{"compound": "orthorhombic TiTa2C", "space_group": "Cmmm, No. 65", "method": "r2SCAN+rVV10", "volume per atom [Å³/atom]": 15.0}
{"compound": "orthorhombic Nd3GeTe2", "space_group": "Fddd, No. 70", "method": "r2SCAN+rVV10", "incompressibility [GPa]": 63}